Simulation summary

[B3LYP-D4/C-PCM with 12 explicit outer waters] Ga(C₃H₄N₂)(H₂O)₅³⁺ (aq), octahedral, singlet, ligand bound by 1 ring N, protonated at ring N; ligand, in any protonation state: imidazole: mean bond length from Ga to the ligand's ring N = 2.006 Å, mean bond length from Ga to water = 2.017 Å, number of hydrogen bonds donated to the outer waters = 11, number of hydrogen bonds accepted from the outer waters = 0.00
[r2SCAN+rVV10] Ni_4/NH-TiN(111) (full NH layer on the next N sites), lowest heaped or upright form (remark: an idealized termination): shortest Ni-Ni distance within the cluster = 2.39 Å, shortest distance to a surface N atom = 1.92 Å, net Bader charge on the cluster = 0.99 e, net Hirshfeld spin moment on the cluster = 3.0 μB, adhesion energy against the free cluster frozen in this shape (positive if bound) = 5.34 eV